Simulation summary

transition-state theory on ωB97M-V//r²SCAN+rVV10 predicts that the reaction O-H* + HfCl4 → O-HfCl3* + HCl at a full inhibitor layer of butylphosphonic acid (bound by BuPO3H2 + OH* → PC4H10O3* + H2O; 0.7 per nm²) on methylated a-SiO2 (SiOCH model) with 2.8 Si-CH3 and 1.4 OH per nm² (A = 1.45 nm², P = 10 Pa) (remark: not checked against measurements; one patch of a glass that a learned potential made; the slab may have a lower form; with estimated vibrations) has a log10 of the net rate per site in s⁻¹ at 150 °C, for this reaction in the absence of competing ones of -11.1, a log10 of the net rate per site in s⁻¹ at 250 °C, for this reaction in the absence of competing ones of -6.5 and a log10 of the net rate per site in s⁻¹ at 350 °C, for this reaction in the absence of competing ones of -3.4.